| Formula | System | Method | Remark | Result |
|---|---|---|---|---|
| bilayer of MoSSe (S-Mo-Se from the bottom) on WSe2 in AbA AcA stacking | bottom-up stacking notation, uppercase anions, strained into a commensurate 1×1 cell | rev-vdW-DF2 | not checked against measurements; sensitive to the choice of valence shells | stacking energy relative to AbA BaB 74.67 meV per unit cell; interlayer distance between facing atomic planes 3.663 Å |
| a bilayer of H-WSTe (Te-W-S from the bottom) on MoSe2 midway between AbA BaB and AbA CbC stacking | sites lettered from the bottom, anions in capitals, strained to a common lattice | r²SCAN+rVV10 | not checked against measurements | stacking energy relative to AbA BaB 29.35 meV per unit cell; interlayer distance between facing atomic planes 3.599 Å; ΔV (top vacuum − bottom vacuum) -1326.0 mV |
| a bilayer of MoSSe (S-Mo-Se from the bottom) on MoSe2 in AbA CbC stacking | sites lettered from the bottom, anions in capitals, strained to a common lattice | rev-vdW-DF2 | not checked against measurements; sensitive to the choice of valence shells | stacking energy relative to AbA BaB 16.10 meV per unit cell; interlayer distance between facing atomic planes 3.127 Å |
| an antiparallel bilayer of H-MoTe2 in AbA AcA stacking | sites lettered from the bottom, anions in capitals | rev-vdW-DF2 | not checked against measurements; sensitive to the choice of valence shells | stacking energy relative to AbA BaB 101.31 meV per unit cell; interlayer distance between facing atomic planes 4.133 Å |